gallium zinc oxide (amorphous, 1 Ga per 2 Zn), O atom (of a hydroxyl; neighbours Zn at 1.93 Å (which has 4 O), Zn at 2.01 Å (4 O); H at 0.970 Å; 0.97 Å from the defect) at interstitial H (charge +1; as a hydroxyl; nearest metals Zn at 2.5 Å, Zn at 2.7 Å, Zn at 2.8 Å, Ga at 2.8 Å and Ga at 3.1 Å) by HSE06 ΔSCF on r2SCAN geometries (remark: a learned potential made the glass; includes a lasting rearrangement of the glass; without the cell's charged background, about 0.2 eV higher per unit of positive charge) → ΔEB(O 1s) with respect to the pristine-film O average 0.56 eV